{"formula": "Co₃O₂F₄", "sg": "P2₁", "xc": "r2SCAN+U", "formation energy [eV per atom]": -1.8}
{"formula": "Rb₂NaZrOF₅", "sg": "I4mm", "xc": "DFT (r2SCAN)", "electron mass (in the ab plane) [m_e]": 9.4, "electron mass (along c) [m_e]": 22}
{"formula": "BaNiZn₃", "sg": "Pm-3m", "xc": "DFT (r2SCAN)", "formation energy [eV per atom]": -0.2}
{"formula": "CsKAgBr4", "sg": "Cmcm", "xc": "r2SCAN+rVV10", "volume [Å³ per atom]": 34}
{"formula": "CsTlFeBr4", "sg": "P21/m", "xc": "r2SCAN+U+rVV10", "band centre from the valence band top (filled shells, Fe 3d) [eV]": -3.69, "electrons per atom (filled shells, Br 4p)": 5.6, "band centre from the valence band top (filled shells, Br 4p) [eV]": -2.00}
{"formula": "ZrNi₉Al₂", "sg": "P4/mmm", "xc": "DFT (r2SCAN)", "interband ε2 (0.5 eV)": 39, "interband ε2 (0.75 eV)": 47, "interband ε2 (1 eV)": 44, "interband ε2 (1.25 eV)": 50, "interband ε2 (1.5 eV)": 47, "interband ε2 (2 eV)": 29}
{"formula": "KNiCl₃", "sg": "P6₃cm", "xc": "r2SCAN+U", "Neel temperature [K]": 8.5, "mean field temperature [K]": 15, "Curie Weiss temperature [K]": -17}
{"formula": "La5Pb3As", "sg": "P63/mcm", "xc": "DFT (r2SCAN)", "absorption of a small sphere in water (400 to 700 nm) [μm²/μm³]": 14, "absorption of a small sphere in water (700 to 1350 nm) [μm²/μm³]": 5.4}
{"formula": "Y₂Ru₂CP₂", "sg": "C2/m", "xc": "DFT (r2SCAN)", "elastic constant (C44) [GPa]": 88.0, "elastic constant (C55) [GPa]": 57.2, "elastic constant (C66) [GPa]": 52.7, "elastic constant (C15) [GPa]": -21.8, "elastic constant (C25) [GPa]": 11.1, "elastic constant (C35) [GPa]": -23.9}
{"formula": "Ca₁₀Si₆F", "sg": "I-42m", "xc": "DFT (r2SCAN)", "electrons per atom (filled shells, Si 3p)": 4.1, "band centre from the Fermi level (filled shells, Si 3p) [eV]": -1.42, "electrons per atom (filled shells, F 2p)": 5.8, "band centre from the Fermi level (filled shells, F 2p) [eV]": -7.24}
{"formula": "La₅Al₂Ge₂", "sg": "Cmce", "xc": "DFT (r2SCAN)", "electrons per atom (filled shells, La 5d)": 2.0, "band centre from the Fermi level (filled shells, La 5d) [eV]": -1.44, "electrons per atom (filled shells, La 4f)": 0.1, "band centre from the Fermi level (filled shells, La 4f) [eV]": -0.85, "electrons per atom (filled shells, Al 3p)": 2.2, "band centre from the Fermi level (filled shells, Al 3p) [eV]": -1.15}
{"formula": "SrIrInGa", "sg": "R3m", "xc": "DFT (r2SCAN)", "field gradient Vzz (Sr) [×10²¹ V/m²]": -5.56, "field gradient's asymmetry (Sr)": 0.00, "quadrupole coupling size (Sr) [MHz]": 41.0, "highest NQR line (Sr) [MHz]": 6.83, "field gradient Vzz (In) [×10²¹ V/m²]": 5.86, "field gradient's asymmetry (In)": 0.00}
{"formula": "AgInGa₄Te₈", "sg": "C2", "xc": "r2SCAN+rVV10", "electron density of states mass [m_e]": 0.19, "effective density of conduction states at 300 K [per cm³]": 2.1e+18, "distance to the next conduction band [eV]": 0.66, "hole mass [m_e]": 0.60, "hole density of states mass [m_e]": 0.80, "effective density of valence states at 300 K [per cm³]": 1.8e+19}
{"formula": "perovskite TlCoF₃", "xc": "r2SCAN+U", "net magnetic moment [μB per atom]": 0.0}
{"formula": "Nb₄Mn₂In₅", "sg": "P2/m", "xc": "DFT (r2SCAN)", "net magnetic moment [μB per atom]": 0.0}
{"formula": "Ti3PdIn4", "sg": "P4/mmm", "xc": "DFT (r2SCAN)", "nearest neighbours (Pd–In) [Å]": 2.83, "nearest neighbours (Ti–In) [Å]": 2.97}